Simulation summary

DFT-r2SCAN gives a lanthanum-for-boron substitution in zinc-blende BP (off-site La, q = +1, total spin moment 1 μB) (remark: rough, as its electronic state depends on the k-points) a La off-site displacement Δr of 0.71 Å.